According to r2SCAN molecular dynamics, one impact of a neutral 15 eV Ar atom on pristine TiN(100) (normal incidence, aimed 0.1 Å from the highest atom (N), path passing 0.10 Å from N at the top and 0.10 Å from Ti 2.2 Å below the top, slab at 0 K) (remark: not checked against measurements; one trajectory, not a mean) has a substrate broken-bond count (final state) of 0.00.
At the r2SCAN molecular dynamics level, one impact of a neutral 15 eV Ar atom on GaN(0001) with three Cl for every four top Ga atoms (θ_i = 0°, b = 1.42 Å from Cl at +1.8 Å and 0.16 Å from Ga at −0.1 Å relative to the top, T_slab = 0 K) (remark: not checked against measurements; one trajectory, not a mean) shows a number of unrestored bonds in the slab between the remaining atoms, after relaxing of 6 and a number of new bonds in the slab between the atoms that remain, after relaxing of 6.
At the r2SCAN molecular dynamics level, one impact of a neutral 25 eV Xe atom on bare monoclinic HfO2(-111) (incident along the normal, on a line that passes 0.80 Å from O 1.2 Å below the top and 1.59 Å from Hf 1.2 Å below the top, slab at 0 K) (remark: not checked against measurements; one trajectory, not a mean) shows a substrate broken-bond count (final state) of 0.00.
At the r2SCAN molecular dynamics level, one impact of a neutral 25 eV Xe atom on Si(100)-(2×1), with one Br on each dimer atom (incident along the normal, on a line that passes 0.93 Å from Br 2.1 Å above the top and 0.70 Å from Si at the top, slab at 0 K) (remark: not checked against measurements; one trajectory, not a mean) shows a number of unrestored bonds in the slab between the remaining atoms, after relaxing of 2 and a number of new bonds in the slab between the atoms that remain, after relaxing of 2.